Computed values

Crystal & Symmetry & Theory & Remark & Average sound velocity v$_{m}$ [km s⁻¹] & Maximum sound velocity over all directions [km s⁻¹] & min. single-crystal sound speed (all directions) [km s⁻¹] & Characteristic acoustic impedance of the polycrystalline material [MRayl] & Cahill–Watson–Pohl κ$_{L}$,min at T = 300 K [W/m·K] \\
\hline
WZr$_{15}$O$_{32}$ & #121 & DFT (r2SCAN) & - & 3.56 & 8.63 & 2.24 & 42.4 & 1.22 \\
BiGa$_{2}$Sb & #122 & r2SCAN+rVV10 & - & 2.36 & 3.93 & 1.77 & 24.2 & 0.44 \\
Al$_{3}$CuNb$_{2}$ & #166 & DFT (r2SCAN) & metallic, and in good metals electrons carry most of the heat & 5.04 & 7.61 & 4.46 & 44.8 & 1.21 \\
In8ZrSi7O28 & Cm & DFT (r2SCAN) & - & 3.84 & 7.56 & 2.87 & 34.4 & 1.17 \\